HSE06 hybrid DFT run on interstitial H in non-crystalline InGaZnO4, mean over 7 sites with 1 In + 1 Ga around the site, Fermi level at the conduction band minimum, against ½H2 (remark: a learned potential made the glass; not checked against measurements) finished: formation energy of the defect with charge -1 (non-hydride configurations excluded at charge -1) = 1.16 eV